Formula	Symmetry	System	Functional	Result	experiment
cubic BaSnO3	-	-1.5% uniaxial deformation along [001]	PBE+SOC	electron effective mass 0.13 m_e	BaSnO3 (Pm-3m): electron mass 0.4 m_e (film, 298 K, La-doped, epitaxial on (001) SrTiO3, from thermopower vs carrier density)
trigonal AgPd2AuGe2	P3m1, no. 156	in the AgPd2AuSn2 lattice	DFT-LDA	near-Fermi-level density of states (DOS, window half-width ≈ 0.2 eV) 0.470 states/eV per atom	-
monoclinic NiPdSi2	P21/m, no. 11	-	DFT-LDA	cell volume per atom 13.0 Å³/atom	-
orthorhombic CoAgCu2	Pmm2, no. 25	-0.8% uniaxial deformation along [001]	DFT-LDA	net magnetization 0.35 μB per atom	-
orthorhombic ordered In0.5Ga0.5Te	I222, no. 23	-	PET-OMAD-S (machine-learned potential)	ΔHf -0.22 eV/atom	-
La2PbS4	I-42d	-	vdW-DF	calculated minimum direct band gap 2.299 eV	-
InCuO	Cmme	at 10 GPa	GGA-PBEsol	lattice parameter a 6.005 Å; b lattice parameter 8.838 Å; c lattice constant 3.131 Å; crystallographic density Dx 7.770 g cm⁻³; mean nearest-neighbour (NN) spacing 1.982 Å; shortest bond length from O to its first coordination sphere 1.841 Å	-
monoclinic Pb2AsPS6	C2/m, no. 12	-	GGA-PBE	mean distance between the arsenic site and the 6 closest atoms 2.574 Å	-
trigonal ordered MoS0.25Se0.25Te1.5	P3m1, no. 156	+0.8% biaxial strain parallel to (0001)	rev-vdW-DF2	calculated E_gap 0.00 eV	-
trigonal NbSSe	P3m1, no. 156	+2.4% biaxial strain parallel to (0001)	AM05	calculated E_gap 0.00 eV	-
monoclinic Pt3NiGeSi3	Pm, no. 6	+3% [001] uniaxial strain, lateral dimensions fixed	r2SCAN+rVV10	near-Fermi-level density of states (DOS, window half-width ≈ 0.2 eV) 0.297 states/eV per atom	-
rhombohedral LaAlSc2O6	R32, no. 155	-	MACE-MPA-0 (machine-learned potential)	ΔHf -3.33 eV/atom	-